At the r2SCAN+rVV10 level, HfCp2Me2 adsorbed on bare W(110) (associative (non-dissociative) adsorption at 0.88 nm⁻²) (remark: partly dissociated, with a bond stretched by over 18%; at best metastable, as a reacted form is lower in r2SCAN+rVV10) shows a closest bonding distance of adsorbate Hf to surface W of 2.72 Å, a closest bonding distance of adsorbate C to surface W of 2.23 Å, a closest bonding distance of adsorbate H to surface W of 1.99 Å, a largest Δr(Hf–C) upon adsorption of 1.777 Å, a maximum adsorption-induced C–C bond length change of 0.112 Å and a largest Δr(C–H) upon adsorption of 0.065 Å.